First-principles data

Crystal, Space group, Functional, Remark, ΔH_mix relative to GeO2 (P41212) and SiO2 (P41212) [meV/atom]
Si3GeO8, C2, PBE+D3(BJ), doubtful: it includes the strain energy of another functional's geometry, 6.054